Computed values

1. Ru at the Rh/TaN coincidence phase boundary, (111) plane of Rh against the Ta-terminated (0001) plane of WC-type TaN, one solute atom per 1.00 nm², matched at 16:13 surface cells, rotated by 13.9°, TaN strained by 1.5% and 1.5%: DFT (r2SCAN) (remark: not checked against measurements; an idealized interface, with no sites tried inside the TaN; the host has moments that may be an artifact; the conductor would break within itself first) fracture-surface segregation energy of a solute in Rh, from a bulk substitutional site to the Rh fracture surface, negative if bound -0.11 eV
2. Ag at the Rh(111)/β-Si$_{3}$N$_{4}$(0001) coincidence interface, one solute atom per 1.56 nm², matched at 25:3 surface cells, rotated by 30°, Si3N4 strained by 2% and 2%: DFT (r2SCAN) (remark: not checked against measurements; an idealized interface, with no sites tried inside the Si3N4; the host has moments that may be an artifact; the fracture surfaces are metastable; includes a transfer of charge that parted faces wouldn't have) E$_{seg}$,FS (solute, bulk Rh substitutional site to Si$_{3}$N$_{4}$ fracture surface, negative if bound) -0.51 eV